Formula	Space group	Method	Result
(010)-oriented Y6RhSe5 surface	C2/m	r2SCAN	E_surf 0.84 J/m2
Na2CuAl4Si2	I4/mmm	r2SCAN	elastic shear modulus 35 GPa; elastic modulus 86 GPa
HgSc2HfS6	C2/m	G0W0@r2SCAN	computed direct–fundamental quasiparticle gap difference (G₀W₀, electron–hole interaction neglected) 0.00 eV
Ga2GeTe2	P-3m1	the study of doping limits (r2SCAN+rVV10, against HSE06's band edges)	depth of the n-type pinning level below the bottom of the conduction band -0.01 eV
NaLu2CuSe4	P2/m	an optimally tuned hybrid (PBE-based)	tuned short-range Fock exchange fraction α 34.3 %; spread Ω of the Wannier function used in the optimal tuning 2.49 Å²
NiAu31Tl15GeAs4P28	Pm	r2SCAN	bulk modulus 77 GPa
orthorhombic MgSnN2	-	r2SCAN	volume per atom 13.9 Å³/atom
Pd8Zr27N24	R32	r2SCAN	density ρ 7.90 g cm⁻³; decomposition energy (negative if stable) 80 meV atom⁻¹; atomisation energy per atom 6.77 eV atom⁻¹; N(E_F) 0.23 per eV per atom